Q: What does r²SCAN give for BaMg3In2 (space group C2/m)?
A: The real part ε1 of the complex permittivity for 633 nm light is -4.4 and the dielectric loss factor ε″ at 633 nm wavelength is 21.

Q: What does r²SCAN give for orthorhombic Ni₅RhIn₃Sn₃ intermetallic (space group No. 25)?
A: The real part ε1 of the complex permittivity for 633 nm light is -6.2 and the dielectric loss factor ε″ at 633 nm wavelength is 13.

Task: estimate the r²SCAN result for tetragonal Hf₂ZrPd₉ intermetallic (space group No. 123).
Answer: real part ε1 of the complex permittivity for 633 nm light 33 and dielectric loss factor ε″ at 633 nm wavelength 30

Q: What does r²SCAN give for orthorhombic ZrNbSb (zirconium niobium antimonide) (space group No. 62)?
A: The real part ε1 of the complex permittivity for 633 nm light is 1.5 and the dielectric loss factor ε″ at 633 nm wavelength is 22.

Q: What does r²SCAN give for MgRh2Ge2 (space group P21/m)?
A: The real part ε1 of the complex permittivity for 633 nm light is 5.5 and the dielectric loss factor ε″ at 633 nm wavelength is 15.

Q: What does r²SCAN give for Pt2Ag5 (space group C2/m)?
A: The real part ε1 of the complex permittivity for 633 nm light is -8.0 and the dielectric loss factor ε″ at 633 nm wavelength is 15.

Task: estimate the r²SCAN result for monoclinic Pd₃SnSb₂ (palladium tin antimonide) (space group No. 11).
Answer: real part ε1 of the complex permittivity for 633 nm light -9.5 and dielectric loss factor ε″ at 633 nm wavelength 19

Task: estimate the r²SCAN result for orthorhombic Sc₂ZnSb (scandium zinc antimonide) (space group No. 38).
Answer: real part ε1 of the complex permittivity for 633 nm light 6.4 and dielectric loss factor ε″ at 633 nm wavelength 12

Task: estimate the r²SCAN result for trigonal C2 Ge2 Ta3 V1 (space group No. 156).
Answer: real part ε1 of the complex permittivity for 633 nm light -0.54 and dielectric loss factor ε″ at 633 nm wavelength 18

Task: estimate the r²SCAN result for Mg5ZnSn (space group P4/mmm).
Answer: real part ε1 of the complex permittivity for 633 nm light -13 and dielectric loss factor ε″ at 633 nm wavelength 42

Task: estimate the r²SCAN result for tetragonal Al1 Ge6 Si1 Ti4 (space group No. 119).
Answer: real part ε1 of the complex permittivity for 633 nm light 11 and dielectric loss factor ε″ at 633 nm wavelength 26

Task: estimate the r²SCAN result for orthorhombic MgPdRh₂O₆ (magnesium palladium rhodium oxide) (space group No. 65).
Answer: real part ε1 of the complex permittivity for 633 nm light 7.7 and dielectric loss factor ε″ at 633 nm wavelength 2.8

Task: estimate the r²SCAN result for CaMgPdAg (space group F-43m).
Answer: real part ε1 of the complex permittivity for 633 nm light -13 and dielectric loss factor ε″ at 633 nm wavelength 2.6

Q: What does r²SCAN give for tetragonal LaRhCuGa₂ intermetallic (space group No. 129)?
A: The real part ε1 of the complex permittivity for 633 nm light is -8.3 and the dielectric loss factor ε″ at 633 nm wavelength is 22.

Task: estimate the r²SCAN result for Yb2AlSi2 (space group P4/mbm).
Answer: real part ε1 of the complex permittivity for 633 nm light 3.6 and dielectric loss factor ε″ at 633 nm wavelength 15

Task: estimate the r²SCAN result for hexagonal ZrNb₂ intermetallic (space group No. 194).
Answer: real part ε1 of the complex permittivity for 633 nm light -2.6 and dielectric loss factor ε″ at 633 nm wavelength 32

Q: What does r²SCAN give for cubic Rb₄PbPa₃O₁₂ (rubidium lead protactinium oxide) (space group No. 229)?
A: The real part ε1 of the complex permittivity for 633 nm light is 3.5 and the dielectric loss factor ε″ at 633 nm wavelength is 0.49.

Q: What does r²SCAN give for hexagonal PtAu₁₅ intermetallic (space group No. 187)?
A: The real part ε1 of the complex permittivity for 633 nm light is -8.7 and the dielectric loss factor ε″ at 633 nm wavelength is 7.5.

Task: estimate the r²SCAN result for cubic PrAu₂In intermetallic (space group No. 225).
Answer: real part ε1 of the complex permittivity for 633 nm light -15 and dielectric loss factor ε″ at 633 nm wavelength 10

Task: estimate the r²SCAN result for tetragonal RbAg₅Se₃ (rubidium silver selenide) (space group No. 125).
Answer: real part ε1 of the complex permittivity for 633 nm light 9.5 and dielectric loss factor ε″ at 633 nm wavelength 3.4

Task: estimate the r²SCAN result for FePdGa2 (space group P4/mmm).
Answer: real part ε1 of the complex permittivity for 633 nm light 3.0 and dielectric loss factor ε″ at 633 nm wavelength 26

Task: estimate the r²SCAN result for CaAg4Sn12 (space group Im-3).
Answer: real part ε1 of the complex permittivity for 633 nm light -21 and dielectric loss factor ε″ at 633 nm wavelength 24

Task: estimate the r²SCAN result for Zr4NiSi (space group I422).
Answer: real part ε1 of the complex permittivity for 633 nm light -5.8 and dielectric loss factor ε″ at 633 nm wavelength 15

Task: estimate the r²SCAN result for tetragonal Cu₉ZnAl₂ intermetallic (space group No. 123).
Answer: real part ε1 of the complex permittivity for 633 nm light -12 and dielectric loss factor ε″ at 633 nm wavelength 2.8